DFT results

Ir in place of one Mo atom 4.6 Å below the Si-terminated hexagonal MoSi2(10-11) surface by rev-vdW-DF2 (remark: this method missed its lab check on pure metals) -> ΔE$_{sub}$ (Ir from Ir(s), Mo to Mo(s)) 0.62 eV
Re substituting for Mo in amorphous Mo$_2$C, arithmetic mean over sites by DFT (r2SCAN) (remark: not checked against measurements; a learned potential made the glass) -> substitution energy with bulk Re and bulk Mo as reference states 0.22 eV
Rh_Ru in Ru(10-11) (site depth 4.4 Å) by BEEF-vdW on rescaled rev-vdW-DF2 geometries (remark: the same calculation in rev-vdW-DF2 missed its lab check on pure metals) -> ΔE$_{sub}$ (Rh from Rh(s), Ru to Ru(s)) -0.01 eV
TiSi(210) slab with one H atom substituted at the Si site 5.0 Å below its Si/Ti-terminated surface, axes b < c < a, H sits at the side of the vacancy, whose formation is included by RPBE on rescaled rev-vdW-DF2 geometries (remark: the same calculation in rev-vdW-DF2 missed its lab check on pure metals) -> defect formation energy of substitutional H at Si site, referenced to gaseous ½ H$_2$ and elemental solid Si 1.87 eV
Ge substituting for Cu in amorphous Cu$_{50}$Ta$_{50}$, arithmetic mean over sites by DFT (r2SCAN) (remark: not checked against measurements; a learned potential made the glass; only 2 sites gave a value) -> substitution energy with bulk Ge and bulk Cu as reference states -0.67 eV
Zn in place of one N atom 2.4 Å below the N-terminated ε-TaN(10-11) surface by BEEF-vdW on rescaled rev-vdW-DF2 geometries (remark: the same calculation in rev-vdW-DF2 missed its lab check on pure metals) -> defect formation energy of substitutional Zn at N site, referenced to elemental solid Zn and gaseous NH$_3$ minus 3/2 H$_2$ 6.32 eV, E$_{seg}$ (vs. equivalent site 4.8 Å deep, negative when this site is preferred) -0.96 eV
TiN(100) with one Ti at 2.2 Å depth replaced by Ni by BEEF-vdW on rescaled rev-vdW-DF2 geometries (remark: the same calculation in rev-vdW-DF2 missed its lab check on pure metals) -> substitution energy relative to bulk Ti and ferromagnetic bulk Ni 3.86 eV, E$_{seg}$ (vs. equivalent site 4.2 Å deep, negative when this site is preferred) -0.42 eV
H in place of one Co atom 0.9 Å below the Co/Si-terminated CoSi(100) surface, H sits at the side of the vacancy, whose formation is included by RPBE on rescaled rev-vdW-DF2 geometries (remark: the same calculation in rev-vdW-DF2 missed its lab check on pure metals; the clean slab may be magnetic) -> H-for-Co substitution energy vs. ½ H$_2$(g) and ferromagnetic bulk Co 1.18 eV
H in place of one Mo atom 0.7 Å below the stepped Mo(321) surface, H sits at the side of the vacancy, whose formation is included by r²SCAN+rVV10 on rescaled rev-vdW-DF2 geometries (remark: the same calculation in rev-vdW-DF2 missed its lab check on pure metals; metastable, as the impurity lies lower away from the site) -> defect formation energy of substitutional H at Mo site, referenced to gaseous ½ H$_2$ and elemental solid Mo 0.88 eV, E$_{seg}$ (vs. equivalent site 4.0 Å deep, negative when this site is preferred) -1.82 eV
Zr substituting for one Ta atom at a depth of 4.2 Å in Si-terminated TaSi$_2$(10-12) by rev-vdW-DF2 (remark: this method missed its lab check on pure metals) -> ΔE$_{sub}$ (Zr from Zr(s), Ta to Ta(s)) -0.13 eV
Pd in place of one Co atom 3.8 Å below the Si-terminated CoSi2(111) surface by BEEF-vdW on rescaled rev-vdW-DF2 geometries (remark: the same calculation in rev-vdW-DF2 missed its lab check on pure metals; the thin clean slab is slightly more stable with its upper planes slid) -> E$_{sub}$ (Pd from Pd(s), Co to FM Co(s)) 0.82 eV